First-principles data

With HSE06, we obtain for Ba3SiSe5 (P63mc) a computed Eg of 2.18 eV. In experiments on Ba3SiSe5 (orthorhombic, Pnma), the band gap is 2.58 eV. With r2SCAN+rVV10, we obtain for hexagonal Rh2MnO5H (P-6m2, No. 187) a density of 6.43 g cm⁻³, an energy above the convex hull of competing phases of 73 meV per atom and an E_coh per atom of 4.79 eV/atom. Calculations on cubic WZn3O6 (Pa-3, No. 205) with r2SCAN yield a density of 6.55 g cm⁻³, an energy above the convex hull of competing phases of 69 meV per atom and an E_coh per atom of 4.81 eV/atom. Calculations on monoclinic Be2B2O5 (P21, No. 4) with r2SCAN yield a magnetic moment of 0.00 Bohr magnetons per atom. Calculations on the (100) surface of orthorhombic ReYN3 (Pnma, No. 62) with r2SCAN yield a vacuum work function of 4.21 eV. Calculations on orthorhombic Sn2AuNb (Amm2, No. 38) with the learned potential PET-MAD, at its own relaxed structure and not DFT's yield a MLIP-relaxed volume of 21.33 Å³/atom, a MLFF-predicted E_form after MLFF relaxation of -0.094 eV/atom and a MLIP energy above competing phases (MLIP-relaxed structures) of 51 meV per atom. With r2SCAN, we obtain for trigonal Al3NiGe3 (P3m1, No. 156) an E_form of -0.19 eV/atom. Calculations on rhombohedral OsNi3O6 (R3, No. 146) with r2SCAN+U yield a magnetic moment of 0.00 Bohr magnetons per atom. Calculations on trigonal In5ScO4 (P-3m1, No. 164) with r2SCAN yield an average volume per atom of 17.5 Å³/atom. With r2SCAN, we obtain for BaLaNbO5 (Pna21) an average volume per atom of 14.6 Å³/atom. With r2SCAN, we obtain for rhombohedral Ti2MgO4 (R3m, No. 160) a site magnetic moment (max.) of 0.63 Bohr magnetons, a volume magnetization μ0M of 0.00 T, an abs(P(EF)) of 0.00 % and an energy by which FM order is favored over the best competing order of -11 meV per magnetic atom. With r2SCAN+DMFT at 600 K with a fixed double counting, paramagnetic, we obtain for hexagonal Co13Ca3C2 (P6/mmm, No. 191) (double counting: fixed, bands: r2scan, kelvin: 600) an energy gap from paramagnetic DMFT of 0.0 eV, a maximum persistent local magnetic moment along one axis in the paramagnetic state (DMFT) of 0.90 Bohr magnetons and a largest equal-time local moment along one axis in DMFT of 1.58 Bohr magnetons. Calculations on cubic Be3NiP2 (Pn-3m, No. 224) with r2SCAN yield a magnetic moment of 0.00 Bohr magnetons per atom. With r2SCAN+rVV10, we obtain for the (111) surface of orthorhombic BiHgNa (Pnma, No. 62) (remark: perhaps lowered by a distortion) a surface energy γ of 0.37 J m-2. With r2SCAN, we obtain for monoclinic Sn2Ir11RhSc2B2 (Cm, No. 8) a shear elastic modulus of 129 GPa and a Young's modulus of 334 GPa. Calculations on magnesium metasilicate ilmenite with r2SCAN yield a computed minimum direct energy gap of 7.21 eV. Measurements on MgSiO3 (enstatite, Pbca) find a band gap of 8.8 eV (300 K, normal-incidence specular reflectance). With PBEsol+DMFT at 600 K with U = 8.2 eV, J = 0.1 eV and a fixed double counting, paramagnetic, we obtain for L21 AlTaCo2 (u: 8.2, j: 0.1, double counting: fixed, bands: pbesol, kelvin: 600) an energy gap from paramagnetic DMFT of 0.0 eV, a m*/m_band (DMFT) of 1.40, a Sommerfeld constant per formula unit calculated within DMFT of 14.6 mJ/(mol K²), a maximum persistent local magnetic moment along one axis in the paramagnetic state (DMFT) of 0.20 Bohr magnetons and a largest equal-time local moment along one axis in DMFT of 1.30 Bohr magnetons. Calculations on Be3Al2C3 (R-3m) with r2SCAN yield a B0 of 185 GPa. Calculations on ZrCo2Ag (P3) with r2SCAN yield a computed Eg of 0.00 eV. With r2SCAN+rVV10, we obtain for HfTiSbTe6 (P312) (no spin) an average volume per atom of 30.6 Å³/atom. With r2SCAN, we obtain for α-manganese monoarsenide an exothermicity of the N2 uptake reaction of 0.57 eV per molecule and a first-step N2 uptake by mass of 10.8 %. With r2SCAN, we obtain for monoclinic Ni5Sc3La2 (P21/m, No. 11) a magnetic moment of 0.00 Bohr magnetons per atom. With r2SCAN+U, we obtain for triclinic NiCu3O5 (P-1, No. 2) an average volume per atom of 9.9 Å³/atom. With r2SCAN, we obtain for orthorhombic SnCoMo2 (Pnma, No. 62) a site magnetic moment (max.) of 1.31 Bohr magnetons, a volume magnetization μ0M of 0.00 T and an abs(P(EF)) of 0.00 %. With HSE06, we obtain for tetragonal iron monoxide (P42/mmc, No. 131) an average altermagnetic spin splitting (HSE06) of 0.910 eV. Calculations on orthorhombic TaInN (Pmc21, No. 26) with r2SCAN yield an average volume per atom of 16.3 Å³/atom. With r2SCAN, we obtain for cubic ScTm3S6 (Ia-3, No. 206) a shear elastic modulus of 33 GPa and a Young's modulus of 85 GPa. Calculations on orthorhombic CoMnAsF (Pmm2, No. 25) with r2SCAN+rVV10 yield a density of 6.34 g cm⁻³, an energy above the convex hull of competing phases of 86 meV per atom, an E_coh per atom of 4.29 eV/atom and a total DOS at the Fermi energy of 0.29 per eV per atom. Calculations on triclinic MoSeF7 (P-1, No. 2) with r2SCAN+U+rVV10 yield a density of 3.69 g cm⁻³ and an energy above the convex hull of competing phases of 30 meV per atom. Calculations on Co2CuGe3 (P21/c) with r2SCAN yield an average volume per atom of 13.5 Å³/atom. With r2SCAN+rVV10, we obtain for triclinic RuNF2 (P-1, No. 2) a density of 5.39 g cm⁻³, an energy above the convex hull of competing phases of -42 meV per atom and an E_coh per atom of 4.62 eV/atom. With r2SCAN, we obtain for VSi6C6HS2 (P3m1) a density of 3.21 g cm⁻³, an energy above the convex hull of competing phases of 78 meV per atom, an E_coh per atom of 5.80 eV/atom and a total DOS at the Fermi energy of 0.10 per eV per atom.